Compound & System & Method & Remark & Result \\
\hline
bare silicon (001) surface with a 2×1 reconstruction & band of the Ge-H stretch of GeH bonded to B, Ge and two Si (one mode per cell) at the reacting site after the step BH3(g) → BH2* + H* (at the two atoms of one dimer (bare Ge and bare Ge)), cell covering 2.4 square nanometres & r2SCAN+rVV10 & the product may have lower forms & harmonic normal-mode frequency 2010 cm-1; anharmonicity-corrected wavenumber (Morse model) 1926 cm-1; harmonic band position after H → D exchange 1431 cm-1 \\
amorphous SiO2 with 4.1 OH per nm² & band of the antisymmetric C-H stretch of CH3 bonded to N (the lower in wavenumber of 2 such; one mode per cell) at the reacting site after the step O-H* + SiMe3(NMe2) → O-SiMe2(NMe2)* + CH4, 1.5 nm² cell & rev-vdW-DF2 & such values missed their lab check in r2SCAN+rVV10; one small patch, and a learned potential made the glass; the product may have lower forms & harmonic normal-mode frequency 2971 cm-1 \\